DFT results

Task: estimate the PET-OMAD-S (machine-learned potential) result for lithium niobium bismuth oxide (Li2NbBiO6) in R-3, #148 (-1.5% [0001] uniaxial strain).
Answer: volume 11.2 Å³/atom